Computed values

Compound, Symmetry, Theory, Result
MgMnSn, "P4/nmm, #129", r2SCAN meta-GGA, formation energy -0.17 eV/atom
Ta3VW4, "P4/mmm, #123", PET-OMAD-S (machine-learned potential), bulk modulus 235 GPa
YNiInSi2, "I-4m2, #119", HSE06 hybrid DFT, formation energy -0.42 eV/atom
HfSn2C3, "P3m1, #156", HSE06 hybrid DFT, calculated band gap 1.86 eV